Calculated properties

When (110)-oriented RuAl with Al(N(CH3)2)2F adsorbed on its Al/Ru-terminated surface is calculated with detailed balance with unit sticking on r²SCAN+rVV10//rev-vdW-DF2 (remark: the same calculation in rev-vdW-DF2 missed its lab check on binding energies; the slab's lower magnetic state isn't used), the log10 of the rate constant for desorption in s⁻¹ at 200 °C is -14.3, the log10 of the rate constant for desorption in s⁻¹ at 300 °C is -8.4 and the log10 of the rate constant for desorption in s⁻¹ at 400 °C is -4.3. We ran PBEsol on r²SCAN geometries on Nb on Ta's site in amorphous Ni50Ta50 (mean over sites) (remark: the same calculation in r2SCAN missed its lab check; a learned potential made the glass; only 1 site gave a value; sites were chosen for an easy hop of the host's atom) and found that its vacancy-assisted diffusion activation energy measured from the Ta self-diffusion value (difference of migration barriers, less the binding to the vacancy) is -0.07 eV. We ran LAK on r²SCAN geometries on an H atom (neighbours Zn at 1.70 Å (which has 3 O), In at 1.91 Å (5 O), In at 2.18 Å (5 O); nearest O at 2.41 and 2.47 Å) at interstitial H (charge -1; as H on metal; nearest metals Zn at 1.7 Å, In at 1.9 Å, In at 2.2 Å, In at 2.8 Å and In at 3.2 Å) in amorphous phase of In-Ga-Zn-O with 3:1:2 cation stoichiometry (remark: such values missed their lab check, which had only other elements; a learned potential made the glass; usually not the lowest form at this charge) and found that its C_Q (e²qQ/h) of ²H is -0.039 MHz and its η (EFG) is 0.81. When a lone Pt adatom on 3% biaxially compressed Cu(110) is calculated with r²SCAN+rVV10 (remark: the adatom is metastable, as it's lower once it enters or rearranges the surface), the distance to the closest Cu atom at the energetically most favorable site is 2.49 Å, the had at the global-minimum site (zero at the clean surface's outermost atom) is 1.27 Å, the Bader charge at the lowest-energy site is -0.59 e and the abs(ms) of the adatom from Hirshfeld partitioning, lowest-energy adsorption site is 0.00 Bohr magnetons. We ran ωB97M-V//r²SCAN+rVV10 on the reaction Hf(OiPr)2* + F* + iPrOH(g) → Hf(OiPr)3* + HF(g) at a top Hf atom (originally bonded to 6 F; already out on the surface, 6.3 Å from its lattice site) on fluorinated m-HfO2(-111), F areal density 18.3 × 10¹⁴ cm⁻² (after surface restructuring, in a cell of 1.31 nm²) (remark: not checked against measurements; includes a rearrangement of the surface; the surface has many rebuilt forms, and lower ones may exist; the surface is metastable, as it has a lower form) and found that its ligand uptake energy (negative = exothermic) is 0.01 eV. We ran TASK on a Zn vacancy near the a-HfO2/a-InGaZn4O7 heterojunction (in the amorphous InGaZn4O7, 2.2 Å away from interface 1) (remark: one site in one model; one charge is only metastable; the glass itself may hold the carrier; the defect moves or rebonds away from this site; includes a wider rearrangement of the stack; a lower state of another sort isn't counted; the same calculation in HSE06 missed its lab check) and found that its (+2/+1) charge transition level above the a-InGaZn4O7 VBM is -0.07 eV. We ran r²SCAN on HSE06 geometries on La_Al-V_O in corundum (alumina) (charge +1, spin 1/2, about C1 symmetry, nucleus: O with 4 Al at 1.87 to 1.98 Å, 3.3 Å from the atom with the most spin) (remark: in a test radical the isotropic part was over 25% off the all-electron value) and found that its ¹⁷O hyperfine coupling (Axx + Ayy + Azz)/3 is -42.3 MHz and its A_dip(¹⁷O) (A∥ = A_iso + 2A_dip) is -6.75 MHz. We ran LC-ωPBE-D3(BJ)/SMD//B3LYP-D4 on the aqueous reaction H2O + H16Ge10O (SMILES [OH][Ge]12[GeH2][GeH]3[GeH2][GeH]([GeH2][GeH]([GeH2]3)[GeH2]1)[GeH2]2) → H18Ge10O2 (SMILES [OH][Ge]1([OH])[GeH2][GeH]2[GeH2][GeH]([GeH3])[GeH2][GeH]([GeH2]2)[GeH2]1) (undissociated species, c = 1 mol/L, pure H2O as implicit solvent only) (remark: checked against only a few measurements) and found that its ΔG at 25 °C is 28.5 kJ/mol. When polar orthorhombic (Pca21) Hf0.5Zr0.5O2 with C on 1.56% of the anion sites and compensating vacancies on 1.56% of the O sites (stress-free, one quasi-random Hf16Zr16CO62 cell) is calculated with r²SCAN (remark: not checked against measurements), the mean electronic dielectric constant is 5.01. When MoCp(CO)2(NO) adsorbed on Mo(110) precovered with 6.8 O per nm² (slab cell with a surface area of 1.75 nm²) is calculated with r²SCAN+rVV10//rev-vdW-DF2 (remark: the same calculation in rev-vdW-DF2 missed its lab check on clean surfaces; an adsorbed state may be short-lived; it may split as it lands), the ΔE_ads relative to the clean surface (positive = weaker adsorption) is 0.72 eV. We ran RPBE//rev-vdW-DF2 on the reaction CoCp(CO)2* → Co(cyclo[CCHCHCHCH])(CO)2* + H* on Si-terminated CoSi2(111) precovered with 6.1 I per nm² (1.49 nm² cell) (remark: the layer rearranges into a higher form than its reference, and a lower one may exist; the search may have missed a lower arrangement of the layer; the reactant is unbound in this method, so this means little) and found that its barrier height from the adsorbed reactant to the transition state is 3.30 eV. When HfB2 [P6/mmm] (AlB2-type structure, in shear on (0001) along [1-100], other stresses relaxed) is calculated with r²SCAN, the elastic strain energy per atom at a shear strain of 1.4% is 1.6 meV atom⁻¹, the elastic strain energy per atom at a shear strain of 3.5% is 10.3 meV atom⁻¹, the elastic strain energy per atom at a shear strain of 7% is 40.5 meV atom⁻¹, the elastic strain energy per atom at a shear strain of 10.5% is 88.9 meV atom⁻¹, the elastic strain energy per atom at a shear strain of 14% is 153.2 meV atom⁻¹ and the elastic strain energy per atom at a shear strain of 17.5% is 230.2 meV atom⁻¹.